Task: estimate the r2SCAN+rVV10 result for the 180° domain wall on (21-30) in wurtzite AlN (an IDB* with a kink every 2½ cells, whose step moves those kinks) (remark: this method missed its lab check).
Answer: expansion across the wall 4 pm

Task: estimate the r2SCAN+rVV10 result for the 180° domain wall on (21-30) in wurtzite GaN (an IDB* with a kink every 2½ cells, whose step moves those kinks, at +3% biaxial strain across the polar axis) (remark: this method missed its lab check).
Answer: expansion across the wall 6 pm